Calculated properties

Task: estimate the DFT-r2SCAN result for the V(Si)–Sn(Si) complex in α-quartz silica (total magnetic moment 0 μB for q = 0 and 1 μB for q = -1) (remark: the same atoms are lower as another defect; this method missed its lab check).
Answer: trap level Et − Ev (-1/0) 1.98 eV and trap depth Ec − Et (-1/0) 4.63 eV

Q: What does r²SCAN on HSE06 geometries give for C on O's site next to Lu on Hf's site in monoclinic HfO2 (P21/c) (charge +2, spin 1/2, on the O site with 3 Hf at a mean 2.08 Å, about C1 symmetry, nucleus: O with 1 C at 1.37 Å, 1 Hf at 2.13 Å and 1 Lu at 2.28 Å, 1.37 Å from the atom with the most spin) (remark: in a test radical the isotropic part was over 25% off the all-electron value)?
A: The ¹⁷O hyperfine coupling (Axx + Ayy + Azz)/3 is -23.3 MHz and the A_dip(¹⁷O) (A∥ = A_iso + 2A_dip) is -20.3 MHz.

Task: estimate the HSE06 ΔSCF result for a Si atom (bonded to 1 F at 1.58 Å, 2 O at 1.64 to 1.65 Å and 1 N at 1.75 Å; bonded to the added F; 2.4 Å into the amorphous Si4O5N2 from the interface) at an O vacancy with added F (charge 0; spin moment 1 μB; 2.1 Å into the amorphous Si4O5N2 from the interface) in a stack of Si₄O₅N₂-covered Si(001) (remark: atoms' shifts narrowly missed their lab check; one small model of the interface; the mean of any spin-split line; the frozen core made Si's shifts 12% too large in test molecules; includes this model's interface dipole).
Answer: BE(Si 2p) − mean BE(Si 2p inside defect-free Si) 4.38 eV

Q: What does harmonic transition-state theory on RPBE//rev-vdW-DF2 give for the reaction Al(CH₃)₃* + ZrI₄* → Al(CH₃)₃I* + ZrI₃* on D0₂₃-structured ZrAl₃(110) with Al termination (remark: an adsorbate has partly split; close to its periodic image, so may depend on the cell's size; the path's real top is probably higher; only an estimate, as no saddle converged)?
A: The log10 of the reverse reaction rate per site in s⁻¹ at unit coverages and 300 °C is -6.1.